We ran DFT-r2SCAN on the substitutional Ru-S pair (both on Cu sites) in Cu [Fm-3m, No. 225] (108-site supercell, 3.80 Å apart, on lattice sites 3.57 Å apart, sharing 4 host neighbours) and found that its excess relaxation volume of the pair over the two separated defects combined is 0.2 Å^3, its largest displacement among the host lattice atoms is 0.05 angstrom, its Bader charge on Ru is -0.28 e, its d_min(Ru-Cu) is 2.54 angstrom, its displacement of Ru from the ideal lattice site is 0.05 angstrom and its Bader charge on S is -0.74 e.